Computed values

DFT (PBEsol) predicts that BaSb3 (P21/c) (at 4 GPa) has a mean atomic volume of 28.8 Å³ per atom.
DFT (r2SCAN) gives NiPt3Te4 (Fmmm) a mean atomic volume of 25.8 Å³ per atom.